{"formula": "TS2 (MoO2(OH)-OMoO2OH + H3PO4, Mo–O cleavage, MoO3 cluster model, aq.)", "case": "no further explicit waters, etchant at 1 mol/L, a path on which the metal first binds the new group; at this point: H transfer", "xc": "B3LYP-D4/C-PCM", "d(Mo–O) for the bond to the leaving group [angstrom]": 2.166, "abs(ν_imag) [cm-1]": 609}
{"formula": "the gas-phase protolysis MoO2(acac)2 + H2O2 → MoO2(acac)(OOH) + Hacac", "case": "Hacac: acetylacetone (enol), acac: acetylacetonate", "xc": "ωB97X-D3(BJ)", "R_Mo–O (reacting bond in reactant 1) [angstrom]": 2.00, "Mo-O Mayer BO (reacting bond, reactant 1)": 0.95, "Hirshfeld stockholder charge of the first reactant's molybdenum atom [e]": 0.93, "bond distance d(H–O) (reactant 2, reacting bond) [angstrom]": 0.97, "Mayer bond order of the reacting H-O bond in the second reactant": 0.98}
{"formula": "the first intermediate in the aqueous cleavage of the Mo-O bond of MoO2(OH)-OMoO2OH (a cluster model of MoO3) by HF2⁻", "case": "1 further explicit water, etchant at 1 mol/L, a path on which the metal first binds the new group; at this point: with the bond whole and a new group other than water on the metal", "xc": "B3LYP-D4/C-PCM", "d(Mo–O) for the bond to the leaving group [angstrom]": 1.907, "d(Mo–F) of the new bond [angstrom]": 1.926, "∠(new bond, bond to LG) [deg]": 150}
{"formula": "gas-phase reaction MoO2(acac)2 + cyclo[NHSiH2NHSiH2] → MoO2(NHSiH2NHSiH2OC(CH3)(CHC(O)(CH3)))(acac)", "case": "second reactant: a molecular model of a silazane ring of two Si; surface modeled: silicon nitride; acac: acetylacetonate", "xc": "ωB97X-D3(BJ)", "R_Mo–O (reacting bond in reactant 1) [angstrom]": 2.00, "Mo-O Mayer BO (reacting bond, reactant 1)": 0.95, "Hirshfeld stockholder charge of the first reactant's molybdenum atom [e]": 0.93}
{"formula": "MoOCl4(g) + CH3C(O)OH(g) → MoO(CH3C(O)O)Cl3(g) + HCl(g)", "xc": "ωB97X-D3(BJ)", "r(Mo–O) for the bond formed in the first product [angstrom]": 2.02, "Mayer's bond order for the new molybdenum-oxygen bond in the first-listed product": 1.08, "Hirshfeld atomic charge of molybdenum in product 1 [e]": 0.85, "length of the newly formed H–Cl bond in the second product [angstrom]": 1.28, "Mayer's bond order for the new hydrogen-chlorine bond in the second-listed product": 0.99}
{"formula": "protonolysis reaction Mo(CH3O)2F4(g) + CH3OH(g) → Mo(CH3O)3F3(g) + HF(g)", "xc": "ωB97X-V", "r(Mo–O) for the bond formed in the first product [angstrom]": 1.82, "Mayer's bond order for the new molybdenum-oxygen bond in the first-listed product": 1.08, "Hirshfeld atomic charge of molybdenum in product 1 [e]": 1.02}
{"formula": "the transition state in the aqueous cleavage of the Mo-O bond of MoO2(OH)-OMoO2OH (a cluster model of MoO3) by acid hydrolysis with H3O⁺", "case": "4 further explicit waters, etchant at 1 mol/L, hydrolysis; at this point: Mo-O breaks", "xc": "B3LYP-D4/C-PCM", "d(Mo–O) for the bond to the leaving group [angstrom]": 3.041, "abs(ν_imag) [cm-1]": 56}
{"formula": "protonolysis reaction MoF6(g) + CH3CH2OH(g) → Mo(CH3CH2O)F5(g) + HF(g)", "xc": "ωB97X-D3(BJ)", "r(Mo–O) for the bond formed in the first product [angstrom]": 1.79, "Mayer's bond order for the new molybdenum-oxygen bond in the first-listed product": 1.18, "Hirshfeld atomic charge of molybdenum in product 1 [e]": 1.08, "length of the newly formed H–F bond in the second product [angstrom]": 0.93, "Mayer's bond order for the new hydrogen-fluorine bond in the second-listed product": 0.97}